Relaxed structures from a DFT study of SiH2Cl2 adsorbed on Ni/Si-terminated NiSi(111) precovered with 2.6 PF3 per nm²

They can include metastable forms and reference structures, such as a clean host or a free molecule. Learned potentials proposed many of the starting structures, and made any amorphous part.

A slab (Cl2F9H2Ni42P3Si49), relaxed in rev-vdW-DF2 with the first 51 atoms held:
107
Lattice="12.2077 0 0 -3.6401 9.4845 0 0 0 27.5" pbc="T T F"
Si 10.925 0.632 6
Si 5.643 3.794 6
Si 0.36 6.955 6
Ni 10.224 2.833 6.214
Ni 4.942 5.995 6.214
Ni -0.341 9.156 6.214
Si 5.426 0.475 6.349
Si 0.144 3.637 6.349
Si 7.069 6.798 6.349
Si 1.746 1.488 6.425
Si 8.671 4.65 6.425
Si 3.389 7.811 6.425
Ni 3.874 2.291 6.56
Ni -1.409 5.453 6.56
Ni 5.516 8.614 6.56
Si 8.455 1.331 6.774
Si 3.172 4.492 6.774
Si -2.11 7.654 6.774
Ni 6.365 2.25 7.511
Ni 1.083 5.412 7.511
Ni 8.008 8.573 7.511
Ni -0.119 1.743 7.78
Ni 6.806 4.905 7.78
Ni 1.523 8.066 7.78
Si 9.998 2.662 8.517
Si 4.716 5.824 8.517
Si -0.567 8.985 8.517
Ni 2.372 1.702 8.731
Ni 9.297 4.863 8.731
Ni 4.015 8.025 8.731
Si 6.102 0.357 8.942
Si 4.499 2.505 8.866
Si 0.82 3.518 8.942
Si -0.783 5.667 8.866
Si 7.745 6.68 8.942
Si 6.142 8.828 8.866
Ni 8.229 1.16 9.077
Ni 2.947 4.321 9.077
Ni -2.336 7.483 9.077
Si 0.603 0.2 9.291
Si 7.528 3.361 9.291
Si 2.246 6.522 9.291
Ni 10.721 1.119 10.028
Ni 5.438 4.28 10.028
Ni 0.156 7.441 10.028
Ni 4.236 0.612 10.296
Ni -1.046 3.773 10.296
Ni 5.879 6.934 10.296
Si 2.147 1.531 11.033
Si 9.072 4.692 11.033
Si 3.789 7.854 11.033
Ni 6.713 0.558 11.232
Ni 1.44 3.721 11.231
Ni 8.369 6.886 11.2
Si 8.86 1.368 11.389
Si 5.16 2.386 11.435
Si 3.587 4.541 11.409
Si -0.11 5.54 11.431
Si -1.699 7.69 11.384
Si 6.811 8.701 11.433
Ni 7.305 3.162 11.559
Ni 2.025 6.326 11.559
Ni -3.256 9.483 11.566
Si -0.316 2.22 11.864
Si 6.613 5.387 11.87
Si 1.317 8.539 11.86
Ni 9.795 3.152 12.577
Ni 4.509 6.331 12.571
Ni -0.783 9.474 12.578
Ni 3.278 2.664 12.809
Ni -2.002 5.79 12.785
Ni 4.911 8.95 12.798
Si 6.554 0.324 13.618
Si 1.284 3.494 13.62
Ni 0.455 5.713 13.644
Si 8.231 6.707 13.558
Ni 7.361 8.872 13.647
Ni 5.726 2.553 13.65
Si 0.922 0.081 13.908
Si 7.85 3.16 13.876
Si 2.577 6.411 13.899
Si 9.449 1.23 13.952
Si 4.227 4.432 14.021
Si -1.137 7.557 13.957
Si 4.152 1.071 14.19
Ni -0.547 1.935 14.219
Si -1.106 4.218 14.207
Ni 6.492 5.106 14.238
Si 5.797 7.358 14.212
Ni 1.078 8.268 14.211
P 7.158 5.159 16.25
P 11.486 1.814 16.318
P 0.839 8.389 16.304
H 1.709 4.637 16.403
F 8.714 4.959 16.497
F -0.442 9.071 16.941
F 11.495 0.378 16.972
F 10.207 2.376 17.061
F 7.015 6.454 17.145
F 0.753 7.048 17.146
F 1.929 9.129 17.175
F 0.362 2.475 17.269
F 6.654 4.088 17.287
Cl 3.696 2.821 17.445
Cl 3.877 6.185 17.515
Si 2.6 4.56 17.581
H 1.904 4.583 18.888

A slab (Cl2F9H2Ni42P3Si49), relaxed in rev-vdW-DF2 with the first 51 atoms held:
107
Lattice="12.2077 0 0 -3.6401 9.4845 0 0 0 27.5" pbc="T T F"
Si 10.925 0.632 6
Si 5.643 3.794 6
Si 0.36 6.955 6
Ni 10.224 2.833 6.214
Ni 4.942 5.995 6.214
Ni -0.341 9.156 6.214
Si 5.426 0.475 6.349
Si 0.144 3.637 6.349
Si 7.069 6.798 6.349
Si 1.746 1.488 6.425
Si 8.671 4.65 6.425
Si 3.389 7.811 6.425
Ni 3.874 2.291 6.56
Ni -1.409 5.453 6.56
Ni 5.516 8.614 6.56
Si 8.455 1.331 6.774
Si 3.172 4.492 6.774
Si -2.11 7.654 6.774
Ni 6.365 2.25 7.511
Ni 1.083 5.412 7.511
Ni 8.008 8.573 7.511
Ni -0.119 1.743 7.78
Ni 6.806 4.905 7.78
Ni 1.523 8.066 7.78
Si 9.998 2.662 8.517
Si 4.716 5.824 8.517
Si -0.567 8.985 8.517
Ni 2.372 1.702 8.731
Ni 9.297 4.863 8.731
Ni 4.015 8.025 8.731
Si 6.102 0.357 8.942
Si 4.499 2.505 8.866
Si 0.82 3.518 8.942
Si -0.783 5.667 8.866
Si 7.745 6.68 8.942
Si 6.142 8.828 8.866
Ni 8.229 1.16 9.077
Ni 2.947 4.321 9.077
Ni -2.336 7.483 9.077
Si 0.603 0.2 9.291
Si 7.528 3.361 9.291
Si 2.246 6.522 9.291
Ni 10.721 1.119 10.028
Ni 5.438 4.28 10.028
Ni 0.156 7.441 10.028
Ni 4.236 0.612 10.296
Ni -1.046 3.773 10.296
Ni 5.879 6.934 10.296
Si 2.147 1.531 11.033
Si 9.072 4.692 11.033
Si 3.789 7.854 11.033
Ni 6.72 0.561 11.234
Ni 1.444 3.72 11.193
Ni 8.355 6.885 11.23
Si 8.868 1.377 11.407
Si 5.164 2.379 11.434
Si 3.583 4.533 11.387
Si -0.114 5.535 11.443
Si -1.706 7.696 11.383
Si 6.804 8.71 11.442
Ni 0.38 0.002 11.56
Ni 7.31 3.164 11.566
Ni 2.023 6.322 11.563
Si -0.319 2.224 11.864
Si 6.601 5.379 11.859
Si 1.323 8.543 11.862
Ni 9.799 3.167 12.583
Ni 4.493 6.317 12.582
Ni -0.771 9.481 12.574
Ni 3.267 2.644 12.79
Ni -2.018 5.797 12.788
Ni 4.916 8.981 12.811
Si 1.274 3.558 13.543
Si 6.548 0.337 13.621
Ni 5.725 2.543 13.637
Si 8.207 6.658 13.617
Ni 0.421 5.731 13.66
Ni 7.371 8.886 13.664
Si 0.928 0.06 13.88
Si 7.856 3.209 13.907
Si 2.55 6.416 13.907
Si -1.127 7.569 13.944
Si 9.496 1.262 14.01
Si 4.14 4.406 13.97
Si 4.131 1.087 14.248
Ni -0.472 1.97 14.223
Ni 6.374 5.092 14.204
Si 5.816 7.368 14.176
Ni 1.085 8.276 14.207
Si -1.166 4.247 14.266
P 0.019 2.18 16.277
P 6.313 4.934 16.301
P 0.936 8.282 16.311
H 4.479 8.35 16.308
F 1.067 3.301 16.671
F 6.04 3.514 16.927
F 0.748 0.979 17.002
F -0.434 8.601 17.033
F 7.595 5.303 17.145
F 1.267 6.94 17.079
F 5.24 5.725 17.166
F 1.848 9.243 17.181
F 11.159 2.496 17.391
Si 4.909 8.85 17.647
Cl 8.196 1.384 17.729
Cl 6.933 8.514 17.809
H 4.218 8.181 18.772

A slab (Cl2F9H2Ni42P3Si49), relaxed in rev-vdW-DF2 with the first 51 atoms held:
107
Lattice="12.2077 0 0 -3.6401 9.4845 0 0 0 27.5" pbc="T T F"
Si 10.925 0.632 6
Si 5.643 3.794 6
Si 0.36 6.955 6
Ni 10.224 2.833 6.214
Ni 4.942 5.995 6.214
Ni -0.341 9.156 6.214
Si 5.426 0.475 6.349
Si 0.144 3.637 6.349
Si 7.069 6.798 6.349
Si 1.746 1.488 6.425
Si 8.671 4.65 6.425
Si 3.389 7.811 6.425
Ni 3.874 2.291 6.56
Ni -1.409 5.453 6.56
Ni 5.516 8.614 6.56
Si 8.455 1.331 6.774
Si 3.172 4.492 6.774
Si -2.11 7.654 6.774
Ni 6.365 2.25 7.511
Ni 1.083 5.412 7.511
Ni 8.008 8.573 7.511
Ni -0.119 1.743 7.78
Ni 6.806 4.905 7.78
Ni 1.523 8.066 7.78
Si 9.998 2.662 8.517
Si 4.716 5.824 8.517
Si -0.567 8.985 8.517
Ni 2.372 1.702 8.731
Ni 9.297 4.863 8.731
Ni 4.015 8.025 8.731
Si 6.102 0.357 8.942
Si 4.499 2.505 8.866
Si 0.82 3.518 8.942
Si -0.783 5.667 8.866
Si 7.745 6.68 8.942
Si 6.142 8.828 8.866
Ni 8.229 1.16 9.077
Ni 2.947 4.321 9.077
Ni -2.336 7.483 9.077
Si 0.603 0.2 9.291
Si 7.528 3.361 9.291
Si 2.246 6.522 9.291
Ni 10.721 1.119 10.028
Ni 5.438 4.28 10.028
Ni 0.156 7.441 10.028
Ni 4.236 0.612 10.296
Ni -1.046 3.773 10.296
Ni 5.879 6.934 10.296
Si 2.147 1.531 11.033
Si 9.072 4.692 11.033
Si 3.789 7.854 11.033
Ni 6.719 0.558 11.211
Ni 1.434 3.725 11.224
Ni 8.362 6.883 11.223
Si 8.862 1.371 11.389
Si 5.169 2.375 11.447
Si 3.581 4.537 11.387
Si -0.12 5.548 11.432
Si -1.701 7.701 11.394
Si 6.806 8.7 11.449
Ni 0.382 0.001 11.567
Ni 7.307 3.161 11.563
Ni 2.027 6.326 11.564
Si -0.321 2.219 11.858
Si 6.605 5.382 11.86
Si 1.319 8.545 11.858
Ni 2.867 0.002 12.586
Ni 9.78 3.156 12.576
Ni 4.512 6.324 12.576
Ni 3.27 2.643 12.788
Ni -2.018 5.816 12.801
Ni 4.901 8.974 12.793
Si 6.54 0.367 13.582
Si 1.288 3.507 13.602
Ni 0.453 5.717 13.639
Si 8.183 6.679 13.605
Ni 5.71 2.567 13.667
Ni 7.354 8.882 13.663
Si 0.92 0.066 13.906
Si 7.837 3.244 13.903
Si 2.578 6.402 13.904
Si 9.437 1.248 13.976
Si 4.17 4.414 13.957
Si -1.107 7.574 13.978
Ni -0.54 1.948 14.207
Si -1.115 4.218 14.17
Ni 6.388 5.125 14.203
Ni 1.112 8.275 14.198
Si 4.12 1.092 14.27
Si 5.748 7.423 14.265
P -0.494 1.978 16.314
P 6.362 5.224 16.314
P 1.232 8.354 16.302
F 0.58 2.876 17.047
F 2.352 9.253 16.962
F -0.196 0.623 17.073
F 6.866 3.965 17.123
F 5.003 5.44 17.095
Cl -1.728 5.848 17.06
F 7.214 6.32 17.073
F 1.54 7.021 17.092
F 10.449 2.407 17.157
F 0.016 8.839 17.2
H -2.968 7.94 18.633
Si -2.16 6.726 18.887
H -0.874 6.995 19.568
Cl 8.961 5.408 20.024

A slab (Cl2F9H2Ni42P3Si49), relaxed in rev-vdW-DF2 with the first 51 atoms held:
107
Lattice="12.2077 0 0 -3.6401 9.4845 0 0 0 27.5" pbc="T T F"
Si 10.925 0.632 6
Si 5.643 3.794 6
Si 0.36 6.955 6
Ni 10.224 2.833 6.214
Ni 4.942 5.995 6.214
Ni -0.341 9.156 6.214
Si 5.426 0.475 6.349
Si 0.144 3.637 6.349
Si 7.069 6.798 6.349
Si 1.746 1.488 6.425
Si 8.671 4.65 6.425
Si 3.389 7.811 6.425
Ni 3.874 2.291 6.56
Ni -1.409 5.453 6.56
Ni 5.516 8.614 6.56
Si 8.455 1.331 6.774
Si 3.172 4.492 6.774
Si -2.11 7.654 6.774
Ni 6.365 2.25 7.511
Ni 1.083 5.412 7.511
Ni 8.008 8.573 7.511
Ni -0.119 1.743 7.78
Ni 6.806 4.905 7.78
Ni 1.523 8.066 7.78
Si 9.998 2.662 8.517
Si 4.716 5.824 8.517
Si -0.567 8.985 8.517
Ni 2.372 1.702 8.731
Ni 9.297 4.863 8.731
Ni 4.015 8.025 8.731
Si 6.102 0.357 8.942
Si 4.499 2.505 8.866
Si 0.82 3.518 8.942
Si -0.783 5.667 8.866
Si 7.745 6.68 8.942
Si 6.142 8.828 8.866
Ni 8.229 1.16 9.077
Ni 2.947 4.321 9.077
Ni -2.336 7.483 9.077
Si 0.603 0.2 9.291
Si 7.528 3.361 9.291
Si 2.246 6.522 9.291
Ni 10.721 1.119 10.028
Ni 5.438 4.28 10.028
Ni 0.156 7.441 10.028
Ni 4.236 0.612 10.296
Ni -1.046 3.773 10.296
Ni 5.879 6.934 10.296
Si 2.147 1.531 11.033
Si 9.072 4.692 11.033
Si 3.789 7.854 11.033
Ni 6.725 0.561 11.205
Ni 1.434 3.722 11.218
Ni 8.359 6.882 11.233
Si 8.867 1.379 11.392
Si 5.17 2.377 11.441
Si 3.578 4.534 11.383
Si -0.122 5.543 11.446
Si -1.702 7.695 11.398
Si 6.804 8.703 11.436
Ni 0.38 0.002 11.561
Ni 7.308 3.163 11.565
Ni 2.023 6.324 11.566
Si -0.324 2.221 11.855
Si 6.602 5.381 11.864
Si 1.328 8.546 11.863
Ni 2.874 0 12.57
Ni 9.78 3.163 12.593
Ni 4.507 6.319 12.574
Ni 3.267 2.638 12.79
Ni -2.016 5.815 12.815
Ni 4.908 8.973 12.788
Si 6.562 0.381 13.569
Si 1.278 3.509 13.596
Si 8.185 6.664 13.621
Ni 7.359 8.872 13.644
Ni 5.717 2.57 13.661
Ni 0.44 5.721 13.663
Si 0.926 0.041 13.885
Si 7.84 3.267 13.912
Si 4.155 4.407 13.947
Si 2.569 6.383 13.897
Si 9.438 1.248 13.979
Si -1.087 7.58 13.99
Si 4.145 1.072 14.227
Ni -0.533 1.931 14.194
Si -1.119 4.216 14.214
Ni 6.363 5.122 14.21
Si 5.764 7.416 14.242
Ni 1.139 8.282 14.218
P -0.452 1.831 16.293
P 6.198 5.203 16.316
P 1.504 8.317 16.3
H 9.464 4.774 16.465
F 2.947 8.774 16.76
F 11.888 0.417 16.976
F 0.733 2.554 17.049
F 4.814 5.537 17.006
F 6.523 3.889 17.13
F 1.434 6.964 17.11
F 10.566 2.362 17.2
F 7.091 6.205 17.151
Cl -2.056 7.425 17.342
F 0.681 9.218 17.302
H -0.536 4.987 17.569
Si -1.963 5.379 17.58
Cl 9.401 4.845 19.37
